When (2,4-dimethylpentadienyl)(ethylcyclopentadienyl)ruthenium adsorbed on a full inhibitor layer of butanethiol (bound by BuSH → C4H9S* + ½ H2; 5.6 per nm²), less one molecule per cell, on bare TiN(100) (1.78 nm² cell) is calculated with r2SCAN+rVV10 (remark: its electronic state is in doubt; the reference layer relaxed to a lower form), the smallest separation between an Ru atom of the molecule and an H atom of an inhibitor is 3.17 Å, the z(Ru, precursor) − z(top heavy atom, undisturbed layer) is 2.9 Å and the net Bader charge of the adsorbed molecule is 0.02 e.